Computed values

compound; symmetry; theory; mean atomic volume [A^3/atom]
TiNb3Sn2C2; #156; r2SCAN; 16